At the HSE06 on r²SCAN geometries level, an O atom (bonded to 3 In; 4.00 Å from the defect) at interstitial H (charge -1; as H on metal; nearest metals Ga at 1.7 Å, In at 1.9 Å, Ga at 3.1 Å, Ga at 3.2 Å and In at 3.2 Å) in indium gallium oxide (amorphous, 1 In per 2 Ga) (remark: such values missed their lab check; a learned potential made the glass; usually not the lowest form at this charge; includes a lasting rearrangement of the glass) shows a ¹⁷O quadrupolar coupling constant C_Q of 3.53 MHz.
At the r²SCAN level, an O atom (bonded to 2 In and 2 Ga at 1.91 to 2.23 Å) in indium gallium oxide (amorphous, 1 In per 5 Ga) (no defects, quench #3) (remark: such values missed their lab check; a learned potential made the glass) shows a ¹⁷O quadrupolar coupling constant C_Q of -3.03 MHz and an asymmetry parameter of the nuclear quadrupole interaction of 0.82.
At the HSE06 on r²SCAN geometries level, an O atom (bonded to 2 In and 1 Ga at 1.85 to 2.17 Å) in In-Ga-Zn oxide (amorphous, 1:4:1 metal atomic ratio) (no defects, quench #6) (remark: such values missed their lab check; a learned potential made the glass) shows a ¹⁷O quadrupolar coupling constant C_Q of 5.29 MHz.
At the LAK on r²SCAN geometries level, an O atom (bonded to 2 Ga and 1 Zn; 2.97 Å from the defect) at interstitial H (charge -1; as H on metal; nearest metals Zn at 1.8 Å, In at 1.9 Å, Ga at 2.6 Å, Ga at 3.0 Å and In at 3.0 Å) in In-Ga-Zn oxide (amorphous, 3:2:1 metal atomic ratio) (remark: such values missed their lab check; a learned potential made the glass; usually not the lowest form at this charge) shows a ¹⁷O quadrupolar coupling constant C_Q of 5.32 MHz.
According to HSE06 on r²SCAN geometries, an O atom (bonded to 3 In; 2.74 Å from the defect) at an O vacancy with one H 2.5 Å away (charge -1; as H on metal; the missing O was bonded to 4 In; the metals nearest to the vacant site are In at 1.6 Å, In at 1.9 Å, In at 2.4 Å, In at 2.6 Å and Zn at 3.6 Å) in indium zinc oxide (amorphous, 2 In per 1 Zn) (remark: such values missed their lab check; a learned potential made the glass; it may ionize in a larger cell; metals trap two of the electrons, and in HSE06 such forms are almost never as stable as charge +1; the sign means little, as η is near 1) has a ¹⁷O quadrupolar coupling constant C_Q of -4.16 MHz.
According to HSE06 on r²SCAN geometries, an O atom (bonded to 1 Ga and 2 Zn; 3.34 Å from the defect) at an O vacancy holding one H (charge -1; as H on metal; the missing O was bonded to 2 Ga and 1 Zn; nearest metals Ga at 1.2 Å, Ga at 1.7 Å, Zn at 2.7 Å, Ga at 3.5 Å and Zn at 3.6 Å) in gallium zinc oxide (amorphous, 1 Ga per 1 Zn) (remark: such values missed their lab check; a learned potential made the glass; metals trap two of the electrons) has a ¹⁷O quadrupolar coupling constant C_Q of 4.85 MHz.
At the r²SCAN level, an O atom (bonded to 2 Ga and 1 Zn at 1.80 to 1.97 Å) in gallium zinc oxide (amorphous, 2 Ga per 1 Zn) (no defects, quench #7) (remark: such values missed their lab check; a learned potential made the glass) shows a ¹⁷O quadrupolar coupling constant C_Q of 4.96 MHz and an asymmetry parameter of the nuclear quadrupole interaction of 0.33.
At the LAK on r²SCAN geometries level, an O atom (bonded to 3 In and 1 Zn; to 3 In without the defect; 3.32 Å from the defect) at interstitial H (charge -1; as H on metal; nearest metals In at 1.9 Å, In at 2.0 Å, Zn at 2.7 Å, In at 2.9 Å and In at 3.5 Å) in amorphous In-Zn oxide (In:Zn = 5:1) (remark: such values missed their lab check; a learned potential made the glass; usually not the lowest form at this charge; includes a lasting rearrangement of the glass) shows a ¹⁷O quadrupolar coupling constant C_Q of -2.94 MHz.
According to LAK on r²SCAN geometries, an O atom (bonded to 1 In and 2 Ga; 2.85 Å from the defect) at an O vacancy (charge 0; the missing O was bonded to 3 In and 1 Ga; nearest metals In at 2.0 Å, In at 2.1 Å, In at 2.1 Å, Ga at 2.3 Å and Ga at 4.0 Å) in indium gallium oxide (amorphous, 2 In per 1 Ga) (remark: such values missed their lab check; a learned potential made the glass; it may ionize in a larger cell) has a ¹⁷O quadrupolar coupling constant C_Q of 4.63 MHz.
According to LAK on r²SCAN geometries, an O atom (bonded to 3 Ga; 3.64 Å from the defect) at an O vacancy (charge 0; the missing O was bonded to 3 Ga; nearest metals Ga at 1.6 Å, Ga at 1.7 Å, Ga at 2.3 Å, Ga at 3.2 Å and Ga at 3.3 Å) in gallium zinc oxide (amorphous, 5 Ga per 1 Zn) (remark: such values missed their lab check; a learned potential made the glass; includes a lasting rearrangement of the glass) has a ¹⁷O quadrupolar coupling constant C_Q of 4.79 MHz.
According to r²SCAN, an O atom (bonded to 2 Ga and 1 Zn at 1.87 to 1.94 Å) in In-Ga-Zn oxide (amorphous, 2:3:1 metal atomic ratio) (no defects, quench #4) (remark: such values missed their lab check; a learned potential made the glass; the sign means little, as η is near 1) has a ¹⁷O quadrupolar coupling constant C_Q of 5.43 MHz and an asymmetry parameter of the nuclear quadrupole interaction of 0.96.